First-principles data

Crystal	Symmetry	Case	Theory	Remark	Result
gas-phase reaction SeH(SH) → Se + H2S	-	-	transition-state theory on PBE0-D3(BJ)	not checked against measurements; the saddle lies below the separated products; the products need a change of spin	log10 of the high-pressure rate constant in s⁻¹ (200 °C) -4.3; log10 of the high-pressure rate constant in s⁻¹ (300 °C) -1.2; log10 of the high-pressure rate constant in s⁻¹ (400 °C) 0.9
amorphous InGaZnO4 of low density (4.75 g/cm³)	-	H atom (neighbours In at 2.28 Å (which has 5 O); nearest O at 1.90 and 2.48 Å) with the most spin in its sphere at an O vacancy holding two H (charge +1; as two H on metals; the missing O was bonded to 2 In and 1 Ga; nearest metals Ga at 1.7 Å, In at 2.0 Å, In at 2.4 Å, Ga at 3.3 Å and Zn at 3.9 Å)	LAK on r2SCAN geometries	a learned potential made the glass; the structure isn't a minimum in HSE06; this form is never the stable one in HSE06	net s spin on the atom (in its PAW sphere) 0.283 electrons
α-Al2O3	R-3c	As on Al's site, charge -1, spin 1/2, about C3 symmetry, nucleus: O with 4 Al at 1.87 to 1.99 Å, 2.9 Å from the atom with the most spin, mean of 3 alike	DD-PBE0 on HSE06 geometries	-	isotropic ¹⁷O hyperfine coupling a -20.9 MHz; axial ¹⁷O hyperfine coupling b (A∥ = a + 2b) -3.67 MHz; quadrupole coupling eQVzz/h of ¹⁷O 2.27 MHz; net spin on the atom (in its Voronoi cell) 0.035 electrons
the gas-phase dissociative electron attachment e⁻ + ReO2(NMe2) → ReO(NMe2) + O⁻	-	-	r2SCAN-D4//ωB97X-D3(BJ)	not checked against measurements	thermochemical threshold energy at 0 K 6.02 eV
β-silicon nitride	-	C_N center, in its lowest form at each charge	hybrid DFT (HSE06)	not checked against measurements	transition level above valence band (+1/0) 1.14 eV; pressure coefficient of the transition level's height above the valence band (+1/0) 17 meV/GPa; pressure coefficient of the transition level's depth below the conduction band (+1/0) -3 meV/GPa
CuI	P63mc	-	rev-vdW-DF2	not checked against measurements	energy of formation (from solid Cu and I₂ gas) -0.33 eV per atom
amorphous oxide of In and Zn in the atomic ratio 2:1	-	In atom (neighbours O at 2.12, 2.15, 2.19, 2.20 and 2.25 Å; nearest metal In at 3.17 Å; 4.87 Å from the defect) at an O vacancy (charge +1; the missing O was bonded to 3 In; nearest metals In at 1.9 Å, In at 2.1 Å, In at 2.2 Å, Zn at 3.5 Å and Zn at 3.6 Å)	HSE06 on r2SCAN geometries	a learned potential made the glass; the structure isn't a minimum in HSE06; it may ionize in a larger cell; this form is never the stable one in HSE06	net s spin on the atom (in its PAW sphere) 0.003 electrons; net p spin on the atom (in its PAW sphere) 0.001 electrons; net d spin on the atom (in its PAW sphere) 0.000 electrons
vacant O site near the boundary between non-crystalline Al2O3 and non-crystalline SiO2	-	1.4 Å into the amorphous SiO2 from interface 2, at a site bonded to 1 Al + 1 Si	DFT (r2SCAN)	one site in one model; not converged with the cell's size; the same calculation in HSE06 missed its lab check	effective correlation energy U (charge +1) -1.02 eV